{"compound": "monoclinic Cs3Ag2AuCl6", "space_group": "C2/m", "method": "DFT (PBEsol)", "theoretical density [g/cm^3]": 2.989, "average nearest-neighbor distance [Å]": 2.568, "length of lattice vector a [Å]": 9.420, "lattice constant b [Å]": 16.24, "length of lattice vector c [Å]": 8.039, "conventional unit cell angle β [deg]": 112.3}
{"compound": "rhombohedral AgSiSb", "space_group": "R3m", "method": "r2SCAN meta-GGA", "theoretical density [g/cm^3]": 5.009, "average nearest-neighbor distance [Å]": 2.469, "length of lattice vector a [Å]": 3.952, "length of lattice vector c [Å]": 18.95, "⟨dNN⟩ (Sb site, 4-fold coordination) [Å]": 2.613}